Calculated properties

| crystal | symmetry | case | functional | remark | result |
|---|---|---|---|---|---|
| outward diffusion of O at the Sc-terminated ScSi(010) surface | - | axes c < a < b, the most weakly bound atom of an adsorbed layer of 5.2 O atoms/nm² (3 per cell), with the others left on the surface, from its most stable site up to 2.15 Å deep to that on the surface | r2SCAN+rVV10 on rescaled rev-vdW-DF2 geometries | not checked against measurements | ZPE-uncorrected overall barrier 0.72 eV |
| amorphous Ga-Zn-O with Ga:Zn = 1:2 | - | O atom (bonded to 2 Ga and 1 Zn; to 2 Ga and 2 Zn without the defect; 3.07 Å from the defect) at an O vacancy (charge 0; the missing O was bonded to 4 Zn; nearest metals Zn at 1.4 Å, Zn at 1.4 Å, Zn at 1.7 Å, Zn at 3.1 Å and Zn at 3.4 Å) | r2SCAN | not checked against measurements; a learned potential made the glass; with the core hole its sign may differ | initial-state ΔBE(O 1s) vs. the O mean in the defect-free film -0.35 eV; defect-induced initial-state shift in the O 1s binding energy of the same atom -0.37 eV |
| Ti5Si3 | P6_3/mcm | diffusion of interstitial Sb | r2SCAN | - | Sb magnetic moment at the saddle point 0 Bohr magnetons; V_rel (saddle point) 27.6 Å³; nearest antimony-titanium distance at the transition state 2.44 Å; nearest antimony-silicon distance at the transition state 2.97 Å |
| bare Mo(110) | - | band of the symmetric C-H stretch of CH3 bonded to Si (one mode per cell) at the reacting site before the step F* + SiMe3* → SiMe3F (earlier: SiMe3F dissociates at its bond to F), 1.1 nm² cell | PBEsol | such values missed their lab check in r2SCAN+rVV10 | ω_harm 2934 1/cm |
| interstitial N near the a-Al2O3/a-InGaZnO4 interface | - | 1.1 Å into the amorphous InGaZnO4 from interface 1, bonded to 1 Ga + 2 O at charge +3, bonded to 1 Al + 1 Ga + 1 O + 1 Zn at charge -1 | HISS | one site in one model; a metastable level in HSE06; the same calculation in HSE06 missed its lab check | +2/+1 CTL referenced to the VBM of amorphous InGaZnO4 2.30 eV |
| Hf0.5Zr0.5O2 on SiO2 (both amorphous) | - | Si atom (bonded to 4 O at 1.59 to 1.71 Å; 2.1 Å from the defect's centre; 1.7 Å into the amorphous SiO2 from the interface) at an O vacancy (charge +2; 0.3 Å into the amorphous Hf0.5Zr0.5O2 from the interface) in a stack | HSE06 | one small model of the interface; includes a wider rearrangement of the stack; atoms move off their sites | ground-state intrinsic atomic orbital charge q_IAO of Si 1.80 e |
| Rh | Fm-3m | Ti_Rh + C_i defect complex, supercell, N_sites = 108 | PBEsol on rescaled r2SCAN geometries | not checked against measurements | maximum binding energy among the configurations examined (attraction positive) 0.103 eV |
| a single Ti adatom on hydroxylated monoclinic HfO2(-111), with 2.3 terminal OH and 2.3 bridging OH per nm² | - | including any reaction with the surface | PBEsol | the same calculation in r2SCAN+rVV10 missed its lab check; may include a change of the surface itself; it reacts with the surface, and a lower structure may well be missing | Eb = E_slab + E_atom − E_slab+atom 2.91 eV |
| Ni(EtCp)2 adsorbed on Ni/Si-terminated NiSi(010) (axes b < a < c) | - | - | detailed balance with unit sticking on r2SCAN+rVV10//rev-vdW-DF2 | the same calculation in rev-vdW-DF2 missed its lab check on binding energies | desorption rate constant at 200 °C, log10(k/s⁻¹) -4.0; desorption rate constant at 300 °C, log10(k/s⁻¹) 0.3; desorption rate constant at 400 °C, log10(k/s⁻¹) 3.3 |
| reaction N2H4* → 2 NH2* on Ru(0001) precovered with 1.9 (MeCp) per nm² | - | slab area 1.59 × 10⁻¹⁴ cm² per cell | optB88-vdW//rev-vdW-DF2 | the same calculation in rev-vdW-DF2 missed its lab check on clean surfaces' barriers | forward barrier Ea,fwd, referenced to the adsorbed reactant 0.30 eV; reverse barrier referenced to the products adsorbed separately 2.17 eV |
| Si2N2O | Cmc2_1 | complex formed by a N-on-O antisite defect and B replacing Si, q = -1, S = 1/2, approximately C1 symmetry | HSE06 | - | total boron spin population -0.01 electrons; total nitrogen spin population 0.98 electrons; total oxygen spin population 0.01 electrons; total silicon spin population 0.02 electrons |
| Si3Ge:Cd (P-4m2, [Cd] = 7.5×10²⁰ cm⁻³, 6.25% of Ge sites) | - | ordered alloy, neutral dopants in a periodic supercell, undoped r2SCAN lattice parameters, without SOC | TASK on r2SCAN geometries | not checked against measurements; its carriers are neither clearly free nor bound | Γ→Z conduction valley energy at fraction 0.33 relative to the conduction band edge (undoped host) 0.254 eV; change on doping of the conduction-band valley energy at 0.33 from Γ to Z relative to EC -0.027 eV |
| SiO2(101) (α-cristobalite, 4.9 single silanols/nm²) | - | band of the Ge-O stretch of OH bonded to Ge (one mode per cell) at the reacting site before the step Ge-O-H* + Hf(NMe2)4 → Ge-O-Hf(NMe2)3* + HNMe2 (earlier: GeCl4 binds at O-H and loses Cl as HCl, then H2O replaces the grafted group's Cl with OH, releasing HCl (three times)), computational cell 1.6 nm² in area | PBEsol | - | average length of the stretching bonds 1.764 Å |
| vacant Ge site near the interface between a SiO2 layer and the underlying Si0.5Ge0.5(001) held at the in-plane lattice constant of Si | - | in the Si0.5Ge0.5, 2.0 Å away from interface 2, site bonded to 1 germanium and 3 silicon atoms | r2SCAN | one site in one model; one charge is only metastable; a nearby site is lower; a lower state of another sort isn't counted; the defect moves or rebonds away from this site; includes a wider rearrangement of the stack; not converged with the cell's size; the same calculation in HSE06 missed its lab check | -1/-2 CTL relative to the Si0.5Ge0.5 VBM 0.59 eV |
| silicon nitride wet-etch step in which aqueous F⁻ with NH4⁺ breaks the Si-N bond of the model cluster Si(NHSiH3)(NH2)2-NH2 | - | explicit solvation by 3 extra waters, 1 molar etchant in preassociated form, associative channel | r2SCAN-D4/SMD//B3LYP-D4 | this method missed its lab check | Gibbs free energy of the reactant complex relative to the separated reactants at 25 °C 21.5 kJ mol⁻¹; relative Gibbs energy of TS1 (Si-F formation, 25 °C, separated reactants taken as zero) 36.3 kJ mol⁻¹; Gibbs energy of the addition intermediate at 25 °C measured from the isolated reactants -21.4 kJ mol⁻¹; ΔG_TS2 relative to the free reactants (Si-N breaking, T = 25 °C) 3.8 kJ mol⁻¹; relative free energy of the product complex (PC) at 25 °C, with the sum of the isolated reactants set to zero -64.3 kJ mol⁻¹ |
| interstitial Nb in a-SiN:H with 20 at.% H | - | total cell charge +1, mean over cells of the lowest-energy site | r2SCAN | this method missed its lab check; the glass is a bond-switching model | minimum interatomic distance to Nb 1.75 Å |
| O-vacancy defect near the Hf0.5Zr0.5O2(100) (orthorhombic)/Al2O3 (amorphous) interface | - | 0.8 Å into the orthorhombic Hf0.5Zr0.5O2 from interface 1, total charge 0, reaction: the O vacancy + H2 → 2 H on its cations | r2SCAN+rVV10 + transition-state theory with a kT/h prefactor | one path at one site in one model; the bonds that change differ from those named; a carrier stays in the bands, so the reacting atoms have another charge; not checked against measurements | log10 of the ZPE-corrected reverse rate constant in s⁻¹ at 125 °C 7.7; log10 of the ZPE-corrected reverse rate constant in s⁻¹ at 400 °C 10.0 |
| a bilayer of SnSSe (S-Sn-Se from the bottom) on ZrSe2 midway between AbC AcB and AbC BaC stacking | - | sites lettered from the bottom, anions in capitals, strained to a common lattice | HSE06-D3(BJ) on r2SCAN+rVV10 geometries | not checked against measurements; sensitive to the layer spacing, which this method didn't relax | stacking energy with respect to AbC AcB 31.57 meV per unit cell |
| hydroxylated anatase TiO2(001) slab with 4.7 terminally bound OH per nm² of surface | - | Ti atom (in C8H19O3Ti; bonded to 3 O, and to 2 O of the surface) of the adsorbed product of the step O-Ti(OtBu)3* + H2O → O-Ti(OH)(OtBu)2* + tBuOH (earlier: Ti(OtBu)4 binds at O-H and loses OtBu as tBuOH), surface coverage 0.78 nm⁻² | r2SCAN+rVV10 | the real surface's full reconstruction is left out; the product may have lower forms | shortest Ti–O bond length 1.78 Å; maximum Ti–O bond length 2.12 Å; closest Ti–O contact distance to the surface 1.84 Å; max. Ti-O bond length (adsorbate-substrate) 1.96 Å; vertical distance above the highest heavy atom of the adsorbate-free surface 0.9 Å |
| the reaction Ti(CH3)Cl3* → TiCl3* + CH3* on Si-terminated C54-TiSi2(111) precovered with 8.8 Si per nm² | - | 1.36 nm² cell | RPBE//rev-vdW-DF2 | - | apparent activation energy relative to the gas-phase reactant 0.89 eV; ΔEa,app (covered − clean), with gas-phase reference states 0.38 eV |
| W | Im-3m | [0-11] step (for a miscut toward (100)) on the (211) surface, obtained from the unreconstructed stepped (833) surface with single-layer steps and 10.0 Å terraces | LDA on rescaled PBEsol geometries | the same calculation in r2SCAN+rVV10 missed its lab check; depends on the convention for the terraces' area, here their perpendicular projection | step formation energy E_step per unit cell along the step 659 meV; step formation energy β per unit length 148.4 meV/Å |
| amorphous In-Ga-Zn oxide (In:Ga:Zn = 2:3:1) | - | In atom (bonded to 5 O; 3.96 Å from the defect) at an O vacancy holding one H (charge +1; as H on metal; the missing O was bonded to 3 In and 1 Ga; nearest metals In at 2.3 Å, In at 2.4 Å, Ga at 2.4 Å, In at 2.5 Å and Ga at 2.8 Å) | LAK on r2SCAN geometries | such values missed their lab check, which had only other elements; a learned potential made the glass | ¹¹⁵In C_Q 186 MHz |
| sublimation 1/2 Al2(C7H16NO)2(tBu)4(s) → AlC15H34NO(g) (C7H16NO has SMILES CC(C)(C)NCCC[O-]) | - | hypothetical molecular crystal built by substitution in the Ga analogue's structure, C2/c, 4 f.u. in the primitive cell, crystallographic disorder replaced by an ordered arrangement | PBE0-D4//rev-vdW-DF2 | the same calculation in rev-vdW-DF2 missed its lab check on differences between like compounds | E_sub (no ZPE or thermal corrections) 110.1 kJ mol⁻¹; sublimation enthalpy at 298 K, estimated as the static lattice energy magnitude minus 2RT 105.1 kJ mol⁻¹ |
| C | Fd-3m | Be on C's site next to O on C's site, charge -1, Cs symmetry, atom: the defect's Be, with 1 O and 3 C as neighbours | HSE06 at r2SCAN's lattice | - | highest local vibrational mode (LVM) frequency with only this atom allowed to move 1009 1/cm |